At the r2SCAN+rVV10 level, EuPSe3 (P2_1/c, #14) shows a ⟨V_Bader⟩(Eu) of 20.8 Å3, a ⟨V_Bader⟩(P) of 14.6 Å3 and a ⟨V_Bader⟩(Se) of 31.1 Å3.
At the r2SCAN+rVV10 level, KTl3Cl4 (Cmmm, #65) shows a ⟨V_Bader⟩(K) of 21.3 Å3, a ⟨V_Bader⟩(Tl) of 32.2 Å3 and a ⟨V_Bader⟩(Cl) of 34.0 Å3.
According to DFT (r2SCAN), La2NiRh2 (Cmce, #64) has a ⟨V_Bader⟩(La) of 21.4 Å3, a ⟨V_Bader⟩(Ni) of 17.3 Å3 and a ⟨V_Bader⟩(Rh) of 21.6 Å3.
At the r2SCAN+rVV10 level, SrGa2UCl8 (P2/m, #10) shows a ⟨V_Bader⟩(Sr) of 19.5 Å3, a ⟨V_Bader⟩(Ga) of 24.7 Å3, a ⟨V_Bader⟩(U) of 19.0 Å3 and a ⟨V_Bader⟩(Cl) of 33.7 Å3.
According to DFT (r2SCAN), Zr2Cu4Zn5 (Fmmm, #69) has a ⟨V_Bader⟩(Zr) of 15.8 Å3, a ⟨V_Bader⟩(Cu) of 15.3 Å3 and a ⟨V_Bader⟩(Zn) of 14.9 Å3.
At the DFT (r2SCAN) level, ZrPd4Zn2In (P4/mmm) shows a ⟨V_Bader⟩(Zr) of 13.0 Å3, a ⟨V_Bader⟩(Pd) of 18.6 Å3, a ⟨V_Bader⟩(Zn) of 12.9 Å3 and a ⟨V_Bader⟩(In) of 15.2 Å3.
At the DFT (r2SCAN) level, BaGa2Si2 (Cmcm) shows a ⟨V_Bader⟩(Ba) of 26.6 Å3, a ⟨V_Bader⟩(Ga) of 21.3 Å3 and a ⟨V_Bader⟩(Si) of 22.7 Å3.
At the DFT (r2SCAN) level, RhAgZn2 (P4/mmm, #123) shows a ⟨V_Bader⟩(Rh) of 17.3 Å3, a ⟨V_Bader⟩(Ag) of 16.1 Å3 and a ⟨V_Bader⟩(Zn) of 11.7 Å3.